## delafossite copper aluminum oxide (space group R-3m, no. 166), Sc_Cu center, 1 in 16
r2SCAN+rVV10 results
M_tot per cell: 0.000 μ_B
largest local magnetic moment (spin contribution): 0.000 μ_B

## YCu2Al3 (space group P6/mmm, no. 191), Zn_Al center, 1 in 18
HSE06 hybrid DFT results
energy of substitution: -0.02 eV